At the r2SCAN level, the 193Ir Mössbauer spectrum of Ti4IrZn in C2/m shows a quadrupolar splitting for Ir of -1.66 mm/s, an electric field gradient Vzz at Ir of -10.7 ×10²¹ V/m² and a η of the EFG at Ir of 0.00. At the r2SCAN level, the 193Ir Mössbauer spectrum of Rh5Ir2Pt5 in C2/m shows a quadrupolar splitting for Ir of -0.15 mm/s, an electric field gradient Vzz at Ir of -0.90 ×10²¹ V/m² and a η of the EFG at Ir of 0.59.